DFT results

When Sc₆Pd₂GaSn₃ [I4mm] is calculated with PBEsol, the energy of formation is -0.7 eV/atom.
We ran TM on YHfSb [P4/nmm] and found that its energy of formation is -0.8 eV/atom.
When MoPtPd [Imm2] is calculated with PBEsol, the energy of formation is -0.3 eV/atom.
When Ru₃Rh₂CoAl₆ [Immm] is calculated with r²SCAN+rVV10, the energy of formation is -0.9 eV/atom.
When SrReO₃ [C2/m] is calculated with MACE-MPA-0 (machine-learned potential), the energy of formation is -2.3 eV/atom.
We ran PBEsol on VCrIrSi [F-43m] and found that its energy of formation is -0.5 eV/atom.
When Ba₂Al₃GaSe₈ [Pm] is calculated with AM05 (remark: doubtful: it includes the strain energy of another functional's geometry), the energy of formation is -1.3 eV/atom.
We ran vdW-DF-cx on TiGe₂ [P6₂22] (remark: doubtful: it includes the strain energy of another functional's geometry) and found that its energy of formation is -0.5 eV/atom.
When Na₃Cu₃P₂Se₇S [P1] is calculated with r²SCAN, the energy of formation is -0.6 eV/atom.
We ran HSE06 on TaRuRhGe [I-4m2] (remark: doubtful: it includes the strain energy of another functional's geometry) and found that its energy of formation is -0.7 eV/atom.
When FeCo₂ [C2/m] is calculated with PET-OMat-S (machine-learned potential), the energy of formation is 0.0 eV/atom.
When BaCaCdAsBi [Cmc2₁] is calculated with PBEsol, the energy of formation is -0.9 eV/atom.
When K₂Rb₃AuO₂Te [Pmm2] is calculated with PBEsol, the energy of formation is -1.0 eV/atom.
We ran AM05 on Sn₂SiSe₂S₂ [Cm] (remark: doubtful: it includes the strain energy of another functional's geometry) and found that its energy of formation is -0.4 eV/atom.
We ran MS1 on SrScCuTe₃ [P2₁/m] (remark: doubtful: it includes the strain energy of another functional's geometry) and found that its energy of formation is -1.2 eV/atom.
We ran r²SCAN on AgCo4MnTe7Se [R3m] and found that its energy of formation is -0.2 eV/atom.
When Be3Mn4Si3O12Se [P-43n] is calculated with PBEsol (remark: not the ground state), the energy of formation is -2.2 eV/atom.
When ZrFeNiSi₂ [I-4m2] is calculated with HSE06 (remark: doubtful: it includes the strain energy of another functional's geometry), the energy of formation is -0.6 eV/atom.
When LaScPd₂Ga₂ [P-3m1] is calculated with HSE06 (remark: doubtful: it includes the strain energy of another functional's geometry), the energy of formation is -1.0 eV/atom.
When Sr₄IrO₆ [R-3c] is calculated with SevenNet-l3i5 (machine-learned potential), the energy of formation is -2.3 eV/atom.
When CrAsS₄ [C2/m] is calculated with rVV10, the energy of formation is -0.4 eV/atom.
We ran PET-OMAD-S (machine-learned potential) on InGaS2 [P21/m] and found that its energy of formation is -0.5 eV/atom.
When Hf₆Co₄Cu₅Au [Amm2] is calculated with PET-OMat-S (machine-learned potential), the energy of formation is -0.3 eV/atom.
We ran HSE06 on YRhBi₂ [P4/nmm] (remark: doubtful: it includes the strain energy of another functional's geometry) and found that its energy of formation is -0.7 eV/atom.
When Pt₈Ge [I4/mmm] is calculated with HSE06 (remark: doubtful: it includes the strain energy of another functional's geometry), the energy of formation is -0.2 eV/atom.
We ran HSE06 on FeIr₂Ni₈ [C2/m] (remark: doubtful: it includes the strain energy of another functional's geometry) and found that its energy of formation is -0.1 eV/atom.
When TiSe (phase not stated) is measured, the formation enthalpy is -222 kJ/mol, or -1.15 eV/atom (298.15 K, provisional value, uncertainty 42 kJ/mol, phase homogeneity range uncertain, calorimetry). We ran rev-vdW-DF2 on TiSe [Pnma] (remark: doubtful: it includes the strain energy of another functional's geometry) and found that its energy of formation is -1.2 eV/atom.
When a 2D form of HfTiSe₂Te₂ [Cm] (1 monolayer) is calculated with LDA (remark: doubtful: it includes the strain energy of another functional's geometry), the energy of formation is -0.9 eV/atom.
When Ta16AlGa [C2/m] is calculated with PET-MAD-S 1.6 (machine-learned potential), the energy of formation is -0.1 eV/atom.
We ran RPA@r²SCAN on Sr₂RuH₆ [Fm-3m] and found that its energy of formation is -0.6 eV/atom.
We ran rSCAN on In₂Al₂PAs₃ [Cmm2] and found that its energy of formation is -0.5 eV/atom.
We ran HSE06 on AgCdGaTe₃ [Cm] and found that its energy of formation is -0.4 eV/atom.